Relaxed structures from a DFT study of Al on Si's site next to P on Si's site in Si2N2O (Cmc21)

They can include metastable forms, forms that only their symmetry keeps from distorting, and reference structures, such as a clean host or a free molecule. Many lattices were held, and may come from another functional. Learned potentials proposed many of the starting structures, and made any amorphous part.

A supercell with the defect (1 Al, 64 N, 32 O, 1 P and 62 Si atoms, charge +1, net moment 1 μB), relaxed in HSE06:
160
Lattice="4.4423 8.2515 -9.7118 -4.4423 -8.2515 -9.7118 -13.327 -2.7505 0" pbc="T T T"
N -1.96 -0.653 -18.667
Si -11.754 -3.577 -17
Si -10.449 -0.826 -16.994
Si -7.302 -0.842 -16.986
Si -1.579 -0.825 -16.995
O -13.333 -3.879 -16.764
O -8.874 -1.148 -16.763
N -11.378 -2.064 -16.254
N -1.967 0.69 -16.252
N -6.381 -2.079 -16.233
N -2.502 -2.062 -16.241
N -6.932 0.665 -16.215
Si -10.47 -4.674 -14.579
Si -7.327 -4.671 -14.566
Si -11.765 -1.916 -14.584
Si -6.015 -1.93 -14.559
Si -2.867 -1.921 -14.566
Si -10.461 0.825 -14.56
Si -1.581 0.837 -14.572
Si -7.32 0.819 -14.542
O -0.011 1.173 -14.357
O -8.895 -4.343 -14.331
O -4.444 -1.618 -14.314
O -8.888 1.143 -14.313
N -10.802 -6.211 -13.856
N -11.41 -3.428 -13.849
N -6.401 -3.438 -13.793
N -2.48 -3.424 -13.81
N -10.84 -0.683 -13.811
N -6.939 -0.691 -13.804
N -1.954 -0.669 -13.819
N -6.392 2.068 -13.809
N -2.513 2.072 -13.82
Si -10.454 -6.311 -12.177
Si -11.757 -3.581 -12.169
Si -7.313 -6.35 -12.126
Si -5.981 -3.567 -12.141
Si -2.846 -3.572 -12.14
Si -10.468 -0.836 -12.136
Si -7.324 -0.835 -12.137
Si -1.573 -0.82 -12.144
Si -6.019 1.918 -12.135
Si -2.878 1.921 -12.142
Si -1.569 4.663 -12.148
Si 1.576 4.67 -12.139
O -8.879 -6.636 -11.866
O -13.333 -3.891 -11.909
O -4.423 -3.906 -11.896
O -8.891 -1.165 -11.895
O -4.448 1.599 -11.898
O 0.002 4.35 -11.904
N -10.802 -4.807 -11.5
N -15.258 -7.565 -11.378
N -11.356 -7.58 -11.4
N -11.387 -2.077 -11.381
N -6.387 -2.08 -11.385
N -2.492 -2.065 -11.381
N -10.827 0.68 -11.384
N -6.939 0.668 -11.385
N -1.961 0.681 -11.386
N -6.394 3.424 -11.382
N -2.498 3.43 -11.389
N 1.949 6.182 -11.384
N -6.873 -4.837 -11.305
Si -11.786 -7.484 -9.754
Al -10.365 -4.568 -9.777
Si -16.164 -10.178 -9.711
Si -14.901 -7.417 -9.708
Si -5.964 -7.438 -9.731
P -7.198 -4.69 -9.705
Si -11.781 -1.91 -9.707
Si -5.996 -1.916 -9.729
Si -2.852 -1.917 -9.707
Si -10.457 0.83 -9.711
Si -7.313 0.815 -9.714
Si -1.584 0.838 -9.715
Si -6.014 3.568 -9.712
Si -2.875 3.576 -9.715
Si -1.559 6.308 -9.722
Si 1.578 6.333 -9.714
O -13.316 -7.085 -9.462
O -4.412 -7.094 -9.471
O -4.434 -1.619 -9.458
O -8.881 1.135 -9.465
O -0.022 1.192 -9.49
O -4.445 3.905 -9.475
O 0.005 6.653 -9.472
O -8.669 -4.382 -9.446
N -15.251 -8.928 -8.958
N -11.359 -8.938 -8.956
N -6.864 -6.129 -8.981
N -6.324 -3.493 -8.996
N -2.483 -3.426 -8.95
N -10.851 -0.666 -8.951
N -6.945 -0.712 -8.969
N -6.382 2.054 -8.963
N -2.513 2.071 -8.953
N -6.934 4.815 -8.959
N -1.947 4.816 -8.956
N 1.964 4.837 -8.954
N -10.872 -6.211 -8.933
N -11.395 -3.377 -8.91
N -1.943 -0.672 -8.948
Si -7.306 -6.319 -7.293
Si -5.993 -3.598 -7.271
Si -2.852 -3.576 -7.278
Si -11.767 -3.546 -7.269
Si -10.466 -0.825 -7.282
Si -7.323 -0.841 -7.296
Si -1.574 -0.817 -7.273
Si -6.018 1.917 -7.289
Si -2.877 1.924 -7.28
Si -1.566 4.663 -7.283
Si 1.58 4.675 -7.284
O -8.893 -6.652 -7.184
Si -10.478 -6.332 -7.22
O -8.891 -1.167 -7.056
O -13.333 -3.89 -7.007
O -4.428 -3.92 -7.047
O -4.447 1.603 -7.031
O 0.007 4.348 -7.049
N -6.386 -2.088 -6.555
N -6.943 0.663 -6.55
N -15.26 -7.569 -6.526
N -10.849 -4.82 -6.521
N -6.95 -4.82 -6.539
N -11.382 -2.054 -6.498
N -2.498 -2.066 -6.527
N -10.822 0.688 -6.526
N -1.954 0.689 -6.514
N -6.399 3.425 -6.54
N -2.494 3.43 -6.52
Si -7.323 -4.671 -4.854
Si -6.012 -1.932 -4.873
Si -2.869 -1.921 -4.856
Si -10.447 0.832 -4.855
Si -7.307 0.815 -4.879
Si -10.473 -4.666 -4.842
Si -11.758 -1.908 -4.835
Si -1.573 0.838 -4.845
O -8.895 -4.35 -4.633
O -4.444 -1.605 -4.628
O -8.873 1.145 -4.616
O -0.005 1.161 -4.588
N -11.386 -3.425 -4.09
N -6.387 -3.437 -4.112
N -2.493 -3.427 -4.099
N -10.827 -0.67 -4.088
N -6.94 -0.697 -4.122
N -1.953 -0.673 -4.097
N -2.493 2.087 -4.071
Si -11.75 -3.577 -2.418
Si -10.444 -0.823 -2.424
Si -7.297 -0.841 -2.45
Si -1.567 -0.838 -2.433
O -13.324 -3.89 -2.174
O -8.869 -1.136 -2.178
N -11.36 -2.07 -1.669
N -6.382 -2.078 -1.68
N -1.933 0.678 -1.671
